First-principles data

Formula & Space group & experiment & Theory & Remark & Result \\
\hline
C4H12ORe & C2/c & - & r2SCAN+rVV10 & - & hole mass (at 8° from the normal to the ab plane) 13 m_e; hole mass (along b) 33 m_e \\
MnNiGe & P-62m & - & r²SCAN & - & formation energy -0.3 eV/atom \\
tetragonal barium manganese nickel arsenide BaMnNiAs2 & No. 119 & - & r²SCAN & metallic, and in good metals electrons carry most of the heat & bulk over shear modulus 1.91; longitudinal sound speed 3.99 km/s; transverse sound speed 2.21 km/s; mean sound speed 2.47 km/s; Debye temperature 264 K; minimum lattice thermal conductivity 0.61 W/(m K) \\
tetragonal NbV2Rh intermetallic & No. 131 & - & r²SCAN & - & reflectance (450 nm) 62 %; reflectance (550 nm) 68 %; reflectance (633 nm) 69 %; reflectance (650 nm) 69 % \\
tetragonal CeNi2B2C (cerium nickel borocarbide) & No. 139 & - & r²SCAN & - & volume 11 Å³/atom \\
tetragonal Rh3Ir2Pt intermetallic & No. 123 & - & r²SCAN & - & permittivity at 633 nm (ε1) -32; permittivity at 633 nm (ε2) 35 \\
tetragonal SrPbBi2TiNb2O12 & No. 107 & - & r²SCAN & - & electron effective mass 0.48 m_e \\
orthorhombic NaBaNdGe3O9 & No. 19 & - & r2SCAN shifted to the HSE06 gap & - & refractive index at 589 nm (along a) 1.78; refractive index at 589 nm (along b) 1.76; refractive index at 589 nm (along c) 1.76 \\
monoclinic rubidium magnesium bromide Rb2Mg3Br8 & No. 12 & - & r2SCAN+rVV10 & - & mean Bader charge (Rb) 0.86 e; mean Bader charge (Mg) 1.72 e; mean Bader charge (Br) -0.86 e \\
Ca2Cu4GeSb3 & P-4m2 & - & r²SCAN & - & absorption of a small sphere in water (400 to 700 nm) 14 μm²/μm³; absorption of a small sphere in water (700 to 1350 nm) 6.8 μm²/μm³ \\
hexagonal CaS (calcium sulfide) & No. 194 & - & r²SCAN & - & mean Bader basin volume (Ca) 13.4 Å³; mean Bader basin volume (S) 33.4 Å³ \\
η-W3Fe3N & - & saturation moment per atom 0.326 μB (eta-6 carbide type, polycrystal, 5 K, SQUID magnetometry) & r²SCAN & - & magnetisation 1.09 T; spin polarisation at Fermi level 1 % \\